Simulation summary

## a-Nb2O5-TiO2 (molar ratio 33.3:66.7)
DFT-r2SCAN results
remark: a learned potential made the glass
total dielectric constant (electronic + ionic): 28.0

## a-SiO2-ZnO-CaO-P2O5 (molar ratio 54.7:23.2:16.8:5.3)
r2SCAN with HSE06's shift results
remark: a learned potential made the glass
theoretical band gap energy by the Tauc method: 5.50 eV
n(633 nm): 1.589

## amorphous Nb50Si50 oxide
r2SCAN with HSE06's shift results
remark: a learned potential made the glass
theoretical band gap energy by the Tauc method: 4.53 eV
n(633 nm): 1.764

## a-HfO2-BaO-Al2O3 (molar ratio 56.4:37.2:6.4)
DFT-r2SCAN results
remark: a learned potential made the glass
total dielectric constant (electronic + ionic): 14.1

## amorphous Fe71Si14Y8Zr7
DFT-r2SCAN results
remark: a learned potential made the glass
density ρ: 6.700 g cm⁻³
average atomic coordination: 12.2
average distance between bonded atoms: 2.703 Å
formation energy: -0.0608 eV per atom

## a-ZnO-Ga2O3-SnO2 (molar ratio 72.4:14.9:12.6)
DFT-r2SCAN results
remark: a learned potential made the glass
total dielectric constant (electronic + ionic): 13.0

## a-Al2O3-HfO2-Y2O3-SrO (molar ratio 44.8:43.3:4.5:7.5)
r2SCAN with HSE06's shift results
remark: a learned potential made the glass
theoretical band gap energy by the Tauc method: 5.80 eV
n(633 nm): 1.835

## amorphous Ge30S41Se29
r2SCAN with HSE06's shift results
remark: a learned potential made the glass; this method failed a lab check: Tauc gap, between like materials
theoretical band gap energy by the Tauc method: 2.07 eV